| formula | system | method | remark | O 1s XPS peak position on a binding-energy scale zeroed at the adsorbate-free surface's vacuum level and calibrated with one measured line [eV] | O 1s core-level shift with respect to the substrate line [eV] |
|---|---|---|---|---|---|
| α-cristobalite SiO2 (101) with silanol number αOH = 4.9 nm⁻² (single silanols) | surface O atom (bonded to H and Si, and to Nb of the adsorbate; donating an H bond to O; level with the adsorbate-free surface's top heavy atom) beside intact adsorbed Nb(OEt)5, coverage 0.61 per nm² | HSE06 ΔSCF on r²SCAN+rVV10 geometries | its lab check passed, but had no case like this | 538.82 | 0.87 |